With r2SCAN, we obtain for La6AuN (R-3) an unscreened plasma frequency of 1.82 eV, an rms electron group velocity at EF of 2.47 ×10⁵ m/s, a product of electrical resistivity ρ and carrier mean free path λ of 39.9 ×10⁻¹⁶ Ω m², a lowest free-carrier plasma energy of 1.73 eV, a max. plasma freq. of 1.98 eV and a ρ0λ along the best axis of 35.4 ×10⁻¹⁶ Ω m².
Calculations on C26H24CuF2N4O8 (P-1, triclinic) with r²SCAN+rVV10 yield a mean Bader basin volume V_Bader of N of 15.3 Å3, a mean Bader basin volume V_Bader of H of 4.6 Å3, a mean Bader basin volume V_Bader of Cu of 10.2 Å3, a mean Bader basin volume V_Bader of C of 9.9 Å3, a mean Bader basin volume V_Bader of O of 16.6 Å3 and a mean Bader basin volume V_Bader of F of 16.0 Å3.
Calculations on ZrSn2F8 (C2/m, monoclinic) with r²SCAN+rVV10 yield a zirconium electric field gradient (Vzz) of 2.04 ×10²¹ V/m², a Zr quadrupolar asymmetry parameter ηQ of 0.49, a Zr quadrupolar coupling magnitude of 8.69 MHz, a frequency of the uppermost Zr NQR line of 2.50 MHz, a tin electric field gradient (Vzz) of -23.4 ×10²¹ V/m² and a Sn quadrupolar asymmetry parameter ηQ of 0.17.
With r²SCAN+U, we obtain for NaSrCrF6 (P21/c, monoclinic) a nearest-neighbour bond length d(Cr–F) of 1.89 Å, a nearest-neighbour bond length d(Na–F) of 2.18 Å and a nearest-neighbour bond length d(Sr–F) of 2.44 Å.
Calculations on TlTmCdCl6 (P-31c, trigonal) with r²SCAN+rVV10 yield an energy separation between the two highest valence bands of 0.33 eV.
With r2SCAN, we obtain for ScTa4Ru5 (P4/mmm, tetragonal) a mean interband ε″ (800–2500 nm) of 34.
With r2SCAN, we obtain for NiRhCu6 (P4/mmm) a real part of the dielectric function at 633 nm of -6.6 and a dielectric loss factor ε″ at 633 nm wavelength of 18.
With HSE06, we obtain for AgCu4F7 (Imm2, orthorhombic) a maximum absolute local magnetic moment on Cu (atomic-sphere integration) of 0.79 μB.